{"compound": "GaAl2N3", "space_group": "I-4m2", "system": "at 3 GPa", "method": "DFT (LDA)", "V/N [Å³/atom]": 10.5}
{"compound": "CaMgCu", "space_group": "P4/nmm", "method": "DFT (r2SCAN)", "V/N [Å³/atom]": 23.1}